Computed values

Task: estimate the ωB97X-D3(BJ) result for gaseous Sc(OH)(OEt)2⁺ (doublet, cation of: diethoxo(hydroxo)scandium).
Answer: lowest Hirshfeld spin population on one ethoxo ligand 0.02 and highest Hirshfeld spin population on one ethoxo ligand 0.96